First-principles data

With DFT-LDA, we obtain for Sn4Si9C (Cm) (remark: doubtful: it includes the strain energy of another functional's geometry) a formation energy of 0.24 eV per atom. Calculations on In3Ga2P2As3 (Cm) with r²SCAN+D3(BJ)-ATM yield a formation energy of -0.39 eV per atom. With HSE, we obtain for CsCl2 (I4/mmm) a formation energy of -1.43 eV per atom. With r²SCAN, we obtain for GdBiSO2 (Cm) (remark: doubtful: it includes the strain energy of another functional's geometry) a formation energy of -1.97 eV per atom. Calculations on BaCa2Au2 (I4/mmm) with GGA-PBEsol yield a formation energy of -0.58 eV per atom. With MS-B86bl, we obtain for a 2D slab of PdGeSe4 (P2/m) (1 layer thick) (remark: doubtful: it includes the strain energy of another functional's geometry) a formation energy of -0.21 eV per atom. With r²SCAN, we obtain for Ti3Ag3S8 (R-3m) a formation energy of -1.00 eV per atom. Calculations on keatite (SiO2) (P4_32_12) with GGA-PBEsol yield a formation energy of -2.85 eV per atom. As measured, SiO2 (cristobalite) has a formation enthalpy of -909.5 kJ/mol, or -3.142 eV/atom (298 K).